DFT results

We ran PBEsol ΔSCF on r²SCAN+rVV10 geometries on a surface Si atom (bonded to H and 2 Si, and to O of the adsorbate; 0.1 Å above the adsorbate-free surface's top heavy atom; one of 2 alike) beside reacted N2O (split into N2 (with no bond to the surface) and O (on Si)) on Si(100)-(2×1), with one H on each dimer atom (coverage 0.85 per nm²) (remark: other products may be lower) and found that its BE(Si 2p3/2) relative to E_vac of the surface prior to adsorption (single-line experimental calibration) is 105.04 eV and its XPS chemical shift of Si 2p3/2 from the substrate component is 1.04 eV.